- Pb2CGe (P-4m2): DFT-PBEsol volumetric mass density 8.388 g/cm3, avg. NN distance rNN 2.453 Å, a-axis lattice constant 4.004 Å, ⟨dNN⟩ (Pb site, 2-fold coordination) 2.370 Å